DFT results

- AuCuLa2 [Amm2, no. 38]: PBEsol (remark: doubtful) electron-phonon coupling constant λ 0.670
- Ta2GaTiC4 [P2/m, no. 10]: r2SCAN electron-phonon coupling constant λ 0.633, conduction-electron mean free path at room temperature 4.903 nm
- GaTi6Sb [Pm-3, no. 200]: r2SCAN (remark: doubtful) electron-phonon coupling constant λ 0.979, conduction-electron mean free path at room temperature 1.023 nm
- SnMo5 [Cmmm, no. 65]: PBEsol electron-phonon coupling constant λ 0.718, conduction-electron mean free path at room temperature 2.764 nm